First-principles data

Within r²SCAN+rVV10, a slab model of the orthorhombic Pca21 Hf0.5Zr0.5O2 (011) surface (free-standing, 10 cation layers) (polar axis c, Hf and Zr in alternate planes, bare) (remark: not checked against measurements; it may have no barrier to the lower form; only metastable) is found to have an effective coordination number CN_eff for cation plane 1, starting from the surface with positive polarization charge of 4.5, an effective coordination number CN_eff for cation plane 2, starting from the surface with positive polarization charge of 6.3, an effective coordination number CN_eff for cation plane 3, starting from the surface with positive polarization charge of 6.6, an effective coordination number CN_eff for cation plane 4, starting from the surface with positive polarization charge of 6.5, an effective coordination number CN_eff for cation plane 5, starting from the surface with positive polarization charge of 6.5 and an effective coordination number CN_eff for cation plane 6, starting from the surface with positive polarization charge of 6.5.
a slab model of the orthorhombic Pca21 ZrO2 (111) surface (free-standing, 5 cation layers) (polar axis c, at +1.5% biaxial strain, with 1 × (OH⁻ added on the positive face and H⁺ added on the negative face) per 47 Å² cell) was studied in r²SCAN+rVV10 (remark: not checked against measurements), where its effective coordination number CN_eff for cation plane 1, starting from the surface with positive polarization charge equals 5.7, its effective coordination number CN_eff for cation plane 2, starting from the surface with positive polarization charge equals 6.6, its effective coordination number CN_eff for cation plane 3, starting from the surface with positive polarization charge equals 6.7, its effective coordination number CN_eff for cation plane 4, starting from the surface with positive polarization charge equals 6.7 and its effective coordination number CN_eff for cation plane 5, starting from the surface with positive polarization charge equals 5.7.
Within r²SCAN+rVV10, a slab model of the orthorhombic Pca21 HfO2 (001) surface (free-standing, 6 cation layers) (polar axis c, with 3 H2O taken up on each face and 1 × (H⁺ taken off on the positive face and H⁺ added on the negative face) per 26 Å² cell) (remark: not checked against measurements) is found to have an effective coordination number CN_eff for cation plane 1, starting from the surface with positive polarization charge of 6.7, an effective coordination number CN_eff for cation plane 2, starting from the surface with positive polarization charge of 6.8, an effective coordination number CN_eff for cation plane 3, starting from the surface with positive polarization charge of 6.8, an effective coordination number CN_eff for cation plane 4, starting from the surface with positive polarization charge of 6.8, an effective coordination number CN_eff for cation plane 5, starting from the surface with positive polarization charge of 6.8 and an effective coordination number CN_eff for cation plane 6, starting from the surface with positive polarization charge of 6.9.